Simulation summary

orthorhombic GeSc2SeTe3 (Imm2, no. 44) was studied in GGA-PBE, where its volume equals 27.9 Å³ per atom.